Simulation summary

crystal  symmetry  system  functional  result
MgAg2SiTe4  I-42m, #121  -3% biaxial strain in the (100) plane, other dimensions held  HSE  mean distance to the nearest neighbour 2.589 Å; shortest distance from Ag to its first shell of neighbours 2.720 Å; longest distance from Ag to its first shell of neighbours 2.728 Å
PbCdSn2Se4  Pmmm  +2.25% shear strain between [100] and [010]  r²SCAN  mean distance to the nearest neighbour 2.926 Å; shortest distance from Sn to its first shell of neighbours 2.944 Å; longest distance from Sn to its first shell of neighbours 3.020 Å
BeCu2PbSe4  I-42m, #121  on the lattice of BeCu2GeSe4  r²SCAN  mean distance to the nearest neighbour 2.278 Å; mean distance from the Pb site to its 4 nearest neighbours 2.661 Å
InSb3P2As2  Cm, #8  on the lattice of InGa3P2As2  GGA-PBEsol  mean distance to the nearest neighbour 2.653 Å; mean distance from the Sb site to its 4 nearest neighbours 2.789 Å
monoclinic As2Se3  P21/c  -3% uniaxial strain along [001], other dimensions held  r²SCAN+D3(BJ)  mean distance to the nearest neighbour 2.399 Å; shortest distance from As to its first shell of neighbours 2.389 Å; longest distance from As to its first shell of neighbours 2.437 Å
hexagonal delafossite YCuO2  -  +3.6% shear strain between [11-20] and [1-100]  r²SCAN  mean distance to the nearest neighbour 1.923 Å; shortest distance from Y to its first shell of neighbours 2.267 Å; longest distance from Y to its first shell of neighbours 2.299 Å
MgLaAg2Cu2  P-3m1  on the lattice of MgLaAg2Zn2  r²SCAN  mean distance to the nearest neighbour 2.794 Å; mean distance from the Cu site to its 10 nearest neighbours 2.963 Å
Zn2SnGeN4  I-4, #82  +1% uniaxial strain along [001], other dimensions held  r²SCAN  mean distance to the nearest neighbour 1.944 Å; shortest distance from Zn to its first shell of neighbours 2.043 Å; longest distance from Zn to its first shell of neighbours 2.065 Å
LaNaOSe  P4/nmm, #129  on the lattice of LaAgOSe  r²SCAN  mean distance to the nearest neighbour 2.575 Å; mean distance from the Na site to its 8 nearest neighbours 2.848 Å
CsCl-type CoSi  Pm-3m  +2.25% shear strain between [001] and [110]  r²SCAN  mean distance to the nearest neighbour 2.367 Å; shortest distance from Co to its first shell of neighbours 2.367 Å; longest distance from Co to its first shell of neighbours 2.418 Å
CrCoNi2  P4/mmm, #123  on the lattice of CrCoPt2  r²SCAN  mean distance to the nearest neighbour 2.683 Å; mean distance from the Ni site to its 12 nearest neighbours 2.699 Å
SbTeCl  C2/m  on the lattice of SbSeCl  r²SCAN+D3(BJ)  mean distance to the nearest neighbour 2.838 Å; mean distance from the Te site to its 3 nearest neighbours 2.876 Å
AgCuCdGeS4  I-4, #82  on the lattice of AgCuCdSiS4  r²SCAN  mean distance to the nearest neighbour 2.305 Å; mean distance from the Ge site to its 4 nearest neighbours 2.228 Å
CoPd3  P4/mmm, #123  +2% biaxial strain in the (001) plane, other dimensions held  GGA-PBEsol  mean distance to the nearest neighbour 2.639 Å; shortest distance from Co to its first shell of neighbours 2.602 Å; longest distance from Co to its first shell of neighbours 2.750 Å
In4BSb5  Imm2, #44  +1% biaxial strain in the (001) plane, other dimensions held  r²SCAN  mean distance to the nearest neighbour 2.637 Å; shortest distance from In to its first shell of neighbours 2.808 Å; longest distance from In to its first shell of neighbours 2.867 Å
Sr2ZnIn3  Cm, #8  on the lattice of Sr2MgIn3  r²SCAN  mean distance to the nearest neighbour 3.094 Å; mean distance from the Zn site to its 4 nearest neighbours 2.920 Å